First-principles data

Q: What does HSE06 give for Ti on Al's site next to Y on Al's site in wurtzite AlN [P63mc] (charge -1, spin 1, about Cs symmetry, nucleus: Al with 4 N at 1.84 to 1.90 Å, 3.15 Å from the atom with the most spin, mean of 2 alike) (remark: the isotropic part lacks core polarization)?
A: The smallest-magnitude principal value of the ²⁷Al hyperfine tensor is 4.92 MHz, the principal ²⁷Al hyperfine coupling of second-largest magnitude is 5.71 MHz and the largest-magnitude principal component of A(²⁷Al) is 7.14 MHz.